CdSeO4 (space group I-4) by a learned potential, on a structure that the potential relaxed and DFT didn't → V_MLIP (MLIP-relaxed geometry, not DFT-relaxed) 15.67 A^3/atom, energy of formation ΔEf from a machine-learned interatomic potential at the geometry optimized with that potential rather than DFT -1.002 eV per atom, MLP-predicted formation energy with respect to competing phases for a structure relaxed by the MLP only, without DFT 93 meV per atom [lab value: CdSeO4 (phase not stated): formation enthalpy = -151.3 kcal/mol, or -1.094 eV/atom (298 K)]
Cs16Ag7Bi8InBr48 (space group Fm-3m) by HSEsol → magnetic moment 0.00 μB per atom
NdP2 (space group P2_1/c) by r²SCAN (remark: 4f moments left out) → magnetic moment 0.00 μB per atom
SrRhGe3 (space group I4mm) by r²SCAN → crystallographic density Dx 6.75 g/cm³, ΔE vs. competing phases -7 meV per atom, cohesive energy of the solid 4.38 eV per atom, density of states at the Fermi level 0.33 per eV per atom
Be2Ti3O8 (space group Cmce) by r²SCAN → magnetic moment 0.00 μB per atom
Na2NbAsO6 (space group Ima2) by r²SCAN → average volume per atom 12.6 A^3/atom
Rb3AsSe3 (space group P2_13) by r2SCAN+rVV10 → weighted surface energy of the Wulff shape 0.28 J/m², degree of flatness of the equilibrium particle shape 1, elongation of the Wulff shape 1, sphericity of the equilibrium crystal shape 0.96, formation energy ΔEf for a 5 nm crystallite -0.988 eV per atom
CdInAlGeP4 (space group I-4) by HSE06 → computed band gap 2.21 eV
La2SbF3 (space group P-3m1) by r2SCAN+rVV10 → crystallographic density Dx 6.60 g/cm³, ΔE vs. competing phases 100 meV per atom, cohesive energy of the solid 5.77 eV per atom
Ti2Re2Rh2AlSi2 (space group I4/mmm) by r²SCAN → shear modulus μ 119 GPa, elastic modulus 305 GPa
CaAl2ThO6 (space group Pmc21) by r²SCAN → magnetic moment 0.00 μB per atom
SrRh2O4 (space group Pnma) by HSE06 → computed band gap 2.48 eV
norsethite BaMg(CO3)2 (space group R-3c) by r²SCAN → energy gain upon hole self-trapping 0.90 eV, position of the hole polaron level relative to the valence band edge 2.17 eV
TaIr7(001) slab (space group P4/mmm) by r²SCAN → specific surface energy 2.99 J/m²
ε-FeSi (space group P213) by PBEsol → average volume per atom 10.7 A^3/atom
β-TlB3O5 by r²SCAN → r2SCAN high-frequency relative permittivity 3.07